Simulation summary

| Crystal | Space group | Method | Remark | Highest-frequency Γ mode without LO–TO splitting [cm⁻¹] |
|---|---|---|---|---|
| PtAs₂ | Pa3̄ | DFT-PBEsol | without LO-TO splitting | 281 |